dissociative electron attachment to gas-phase WO2Br yielding WO2⁻ + Br
functional: ωB97M-V//ωB97X-D3(BJ)
remark: not checked against measurements; includes a large, rough spin-orbit shift
thermochemical threshold energy at 0 K: 1.94 eV

gas-phase dissociative ionization e⁻ + GeMe(CF3) → Ge(CF3)⁺ (rearranged) + CH3 + 2 e⁻
functional: ωB97M-V//ωB97X-D3(BJ)
remark: not checked against measurements
thermochemical threshold energy at 0 K: 10.02 eV

electron-induced dipolar dissociation of gaseous RhH2Cl into H⁻ and rearranged RhHCl⁺
functional: r2SCAN-D4//ωB97X-D3(BJ)
remark: not checked against measurements; a species has a lower, rearranged form
thermochemical threshold energy at 0 K: 10.48 eV

the gas-phase ion-pair formation e⁻ + BH2(NHMe) → BH2⁻ + NHMe⁺ (rearranged) + e⁻
functional: PBE0-D3(BJ)//ωB97X-D3(BJ)
remark: not checked against measurements; a ground state's spin is unsure
thermochemical threshold energy at 0 K: 11.43 eV

gas-phase electron-impact dissociative ionization BCl(AsH3) + e⁻ → Cl⁺ + B(AsH3) + 2e⁻
functional: PBE0-D3(BJ)//ωB97X-D3(BJ)
remark: not checked against measurements; the neutral has a lower form
thermochemical threshold energy at 0 K: 17.84 eV

gas-phase dissociative electron attachment e⁻ + InH2Et → InHEt⁻ + H
functional: r2SCAN-D4//ωB97X-D3(BJ)
remark: not checked against measurements
thermochemical threshold energy at 0 K: 1.65 eV

gas-phase electron-impact dissociative ionization IrOF4 + e⁻ → F⁺ + IrOF3 + 2e⁻
functional: r2SCAN-D4//ωB97X-D3(BJ)
remark: not checked against measurements
thermochemical threshold energy at 0 K: 20.43 eV

gas-phase dissociative ionization e⁻ + Sb(OEt)3 → Sb(OEt)2⁺ + OEt + 2 e⁻
functional: B2GP-PLYP-D3(BJ)//ωB97X-D3(BJ)
remark: not checked against measurements; a structure keeps a stray imaginary mode
thermochemical threshold energy at 0 K: 10.00 eV